Calculated properties

Formula, Symmetry, Case, Theory, Remark, Result
B2 IrAl, "Pm-3m, cubic", under uniaxial strain of +1.5% in the [001] direction, PBEsol, doubtful, average electron speed at the Fermi level 4.167 10⁵ m/s
trigonal Nb2C (niobium subcarbide), "P-3m1, trigonal", -, r²SCAN, doubtful, average electron speed at the Fermi level 3.140 10⁵ m/s
Heusler FeCo2Ge, "Fm-3m, cubic", "-3% biaxial strain parallel to (110), zero out-of-plane strain", SOGGA, -, average electron speed at the Fermi level 2.078 10⁵ m/s; DOS spin polarization near EF -69.45 %; highest spin moment of any atom 2.639 Bohr magnetons; ΔE vs. the undeformed cell 35.10 meV per atom; direction-averaged in-plane stress σip (positive for tension) -17.77 GPa
cubic BiTe (bismuth monotelluride), "Fm-3m, cubic", -, PBEsol, -, average electron speed at the Fermi level 11.98 10⁵ m/s; elastic stiffness coefficient c11 113.7 GPa; elastic stiffness coefficient c12 24.33 GPa; elastic stiffness coefficient c44 -1.28 GPa
hexagonal ZrPo, "P63/mmc, hexagonal", under uniaxial strain of +0.5% in the [1-100] direction, MS1, doubtful, average electron speed at the Fermi level 3.799 10⁵ m/s
L12 Ni3Sn, "Pm-3m, cubic", under uniaxial strain of -2.4% in the [001] direction, LDA, -, average electron speed at the Fermi level 1.514 10⁵ m/s
TiFe2Ga, Fm-3m, -0.75% biaxial strain in the (001) plane, PBEsol, -, average electron speed at the Fermi level 1.994 10⁵ m/s; DOS spin polarization near EF -79.55 %; highest spin moment of any atom 0.578 Bohr magnetons; ΔE vs. the undeformed cell 1.548 meV per atom; direction-averaged in-plane stress σip (positive for tension) -2.519 GPa
PdCu2Si, Amm2, -, PBEsol, doubtful, average electron speed at the Fermi level 6.606 10⁵ m/s
WC, P63/mmc, -, r²SCAN, doubtful, average electron speed at the Fermi level 3.670 10⁵ m/s
L12 Cu3Au, "Pm-3m, cubic", -, r2SCAN-L, doubtful, average electron speed at the Fermi level 8.516 10⁵ m/s
CuAg, Pmma, -, PBEsol, doubtful, average electron speed at the Fermi level 9.368 10⁵ m/s
hcp ruthenium metal, -, -, HSE12s, doubtful, average electron speed at the Fermi level 9.276 10⁵ m/s
cubic Au3Sn, "Fm-3m, cubic", -, HSE06, doubtful, average electron speed at the Fermi level 12.14 10⁵ m/s
BaSrIrMg, R3m, "+2.4% biaxial strain in the (0001) plane, other dimensions held", r²SCAN, doubtful, average electron speed at the Fermi level 3.729 10⁵ m/s
tetragonal CuInSb, "I4mm, tetragonal", -, HSE06, doubtful, average electron speed at the Fermi level 11.91 10⁵ m/s
AuSn, Pm-3m, -, LDA, doubtful, average electron speed at the Fermi level 12.74 10⁵ m/s